Calculated properties

| Compound | Case | Theory | Remark | Result |
|---|---|---|---|---|
| bare Ru(0001) | H2O adsorbed on a full inhibitor layer of 1,3-dimethylimidazol-2-ylidene (bound by IMe → C5H7N2* + ½ H2; 3.8 per nm²), 1.57 nm² cell | RPBE//r²SCAN+rVV10 | r2SCAN+rVV10 missed its lab check on layers' densities and losses | molecular adsorption energy (negative if bound) -0.06 eV |
| bare Cu(111) | reaction [C2F3O2]* + Ru(tmm)(CO)3 → [C2F3O2]Ru(tmm)(CO)2* + CO (Ru(tmm)(CO)3 = tricarbonyl(trimethylenemethane)ruthenium) at a full inhibitor layer of CF3COOH (bound by CF3COOH → C2O2F3* + ½ H2; 6.1 per nm²), less one molecule per cell,, 1.48 nm² cell, gas at 10 Pa | transition-state theory on rev-vdW-DF2//r²SCAN+rVV10 | not checked against measurements; a higher saddle may lie on the way; no saddle was found; the products lie above the transition state; with estimated vibrations | decadic logarithm of the reaction probability per incident molecule at 250 °C -24.4 |
| NH-terminated TiN(111) (a full NH monolayer on the sites of the next N layer) | reaction N-H* + HfCp(NMe2)3 → N-Hf(C5H5)(NMe2)2* + HNMe2 (HfCp(NMe2)3 = (cyclopentadienyl)tris(dimethylamido)hafnium), A = 0.93 nm² per cell | rev-vdW-DF2//r²SCAN+rVV10 | not checked against measurements; the gaseous product is hardly bound there | energy of the adsorbed products relative to the separated reactants 0.67 eV |
| amorphous SiO$_{2}$ with 4.1 OH per 100 Å² of surface | reaction O-H* + CoCp(CO)2 → O-Co(CO)2* + CpH (CoCp(CO)2 = dicarbonyl(cyclopentadienyl)cobalt) at a full inhibitor layer of bis(dimethylamino)dimethylsilane (bound by SiMe2(NMe2)2 + H* → SiC4H12N* + C2H7N; 2.1 per nm²), less one molecule per cell,, 1.45 nm² supercell, gas pressure 10 Pa | transition-state theory on rev-vdW-DF2//r²SCAN+rVV10 | not checked against measurements; one patch of a glass that a learned potential made; the reference layer relaxed to a lower form; the slab has a lower form; with estimated vibrations | log10(k/s⁻¹) from the adsorbed state at 250 °C -6.4 |
| amorphous HfO$_{2}$ with 6.7 OH per 100 Å² of surface | dimethylbis(methylcyclopentadienyl)hafnium adsorbed on a full inhibitor layer of acetylacetone (enol) (bound by Hacac + OH* → C5H7O2* + H2O; 3.3 per nm²), A = 1.19 nm² per cell | optB88-vdW//r²SCAN+rVV10 | not checked against measurements; one patch of a glass that a learned potential made | molecular adsorption energy (negative if bound) -0.96 eV |
| hydroxylated monoclinic ZrO2(-111), with 4.5 bridging OH per nm² | reaction O-H* + Ru(C6H6)(chd) → O-Ru(chd)(C6H6·H)* (Ru(C6H6)(chd) = (benzene)(1,3-cyclohexadiene)ruthenium), 1.33 nm² cell | r²SCAN+rVV10 | this method missed its lab check on barriers; a higher saddle may lie on the way; a lower path may exist | activation barrier relative to the adsorbed state 2.27 eV; energy of the transition state with respect to the separated reactants 1.28 eV |
| clean tungsten (110) surface | reaction Si(OH)(OtBu)3 → Si(OtBu)3* + OH* (Si(OH)(OtBu)3 = tris(tert-butoxy)(hydroxy)silane) at a full inhibitor layer of butanethiol (bound by BuSH → C4H9S* + ½ H2; 6.1 per nm²), 1.48 nm² supercell, gas pressure 10 Pa | transition-state theory on r²SCAN+rVV10 | not checked against measurements; a surface atom is drawn up, over an unknown barrier; from a constrained structure, not a true saddle; its electronic state is in doubt; with estimated vibrations | Arrhenius activation energy of the surface reaction starting from the adsorbed state at 250 °C 10.03 eV; log10 of the frequency factor for reaction of the adsorbed molecule in s⁻¹ at 250 °C 11.5; log10(k/s⁻¹) from the adsorbed state at 250 °C -85.1; decadic logarithm of the reaction probability per incident molecule at 250 °C -99.8 |
| bare amorphous Al2O3 | reaction Ru(dmbd)(CO)3 → Ru(dmbd)(CO)2* + CO (Ru(dmbd)(CO)3 = tricarbonyl(2,3-dimethylbutadiene)ruthenium), 1.11 nm² cell, gas at 10 Pa | transition-state theory on rev-vdW-DF2//r²SCAN+rVV10 | this method missed its lab check on sticking probabilities; one patch of a glass that a learned potential made | log10 of net reaction events per site per second at 150 °C, disregarding competing reactions -3.5; log10 of net reaction events per site per second at 250 °C, disregarding competing reactions -3.2; log10 of net reaction events per site per second at 350 °C, disregarding competing reactions -3.0; log10 of net reaction events per site per second at 450 °C, disregarding competing reactions -2.8 |
| clean platinum (111) surface | reaction Ru(tmm)(CO)3 → C7H5O3Ru* + H* (by C-H scission; Ru(tmm)(CO)3 = tricarbonyl(trimethylenemethane)ruthenium) at a full inhibitor layer of butylphosphonic acid (bound by BuPO3H2 → PC4H10O3* + ½ H2; 4.8 per nm²), less one molecule per cell,, A = 1.67 nm² per cell | r²SCAN+rVV10 | an unconfirmed saddle; the reference layer relaxed to a lower form | net Bader charge of the reacting C atom at the TS -0.23 e; net Bader charge of the reacting H atom at the TS 0.05 e |
| amorphous MoO$_{3}$ with an OH density of 4.1 nm⁻², as a model of native Mo oxide | reaction O-H* + MoO2Cl2 → O-MoO2Cl* + HCl at a full inhibitor layer of acetic acid (bound by AcOH + OH* → C2H3O2* + H2O; 4.1 per nm²), less one molecule per cell,, A = 1.46 nm² per cell | rev-vdW-DF2//r²SCAN+rVV10 | not checked against measurements; a structure isn't fully relaxed; one patch of a glass that a learned potential made; the reference layer relaxed to a lower form | reaction energy from the separated reactants to the separated products -0.01 eV |
| clean molybdenum (110) surface | MoF6 adsorbed on a full inhibitor layer of ethanol (bound by EtOH → C2H5O* + ½ H2; 5.9 per nm²), less one molecule per cell,, A = 1.54 nm² per cell | r²SCAN+rVV10 | not checked against measurements; the inhibitors move aside, over an unknown barrier; the reference layer relaxed to a lower form | molecular adsorption energy (negative if bound) -4.14 eV |